PET-OMat-S (machine-learned potential) run on Mn2FePtNi2 in P3m1 (remark: without LO-TO splitting) finished: highest zone-center phonon frequency = 241 cm⁻¹
MACE-MPA-0 (machine-learned potential) run on Pd7Cu2 in C2/m finished: lowest optical phonon at the zone centre (negative if imaginary) = 94.80 cm⁻¹